| Formula | Symmetry | Case | Method | Unpaired-spin count for q = +2 | Unpaired-spin count for q = +1 | Unpaired-spin count for q = 0 |
|---|---|---|---|---|---|---|
| Rb2Na3ReO6 | C2/m, No. 12 | point defect Na_Rb | r2SCAN with HSE06 band edges | 0.00 | 1 | 0.00 |